According to GGA-PBEsol, KS3Ta (Pm-3m) has a DOS within ~0.2 eV of E_F of 0.355 states/eV per atom.
At the GGA-PBE level, AlIn2P2Sb (P3m1) (remark: doubtful) shows a DOS within ~0.2 eV of E_F of 0.043 states/eV per atom.
At the r²SCAN level, Cu3LaPt2 (P6/mmm) shows a DOS within ~0.2 eV of E_F of 0.273 states/eV per atom.
At the GGA-PBE level, a two-dimensional crystal of NbSe8Ta3 shows a DOS within ~0.2 eV of E_F of 0.407 states/eV per atom.
At the r2SCAN+rVV10 level, In2AsN (P-4m2) (-3% biaxial strain in the (001) plane, other dimensions held) (remark: doubtful) shows a DOS within ~0.2 eV of E_F of 0.117 states/eV per atom.
According to optB86b-vdW, As4LaSr2Ta (C2/m) (+1% uniaxial strain along [010]) has a DOS within ~0.2 eV of E_F of 0.210 states/eV per atom, a strain energy E_s of 0.646 meV per atom and a uniaxial stress (tension positive) of 0.776 GPa.
According to rSCAN, IrSi2 (Fm-3m) (+2.4% uniaxial strain along [001], other dimensions held) has a DOS within ~0.2 eV of E_F of 0.336 states/eV per atom and a mean Fermi velocity ⟨v_F⟩ of 8.280 10⁵ m/s.
At the GGA-PBEsol level, CoNi2Si6 (I4/mmm) (+2% uniaxial strain along [100]) shows a DOS within ~0.2 eV of E_F of 0.176 states/eV per atom.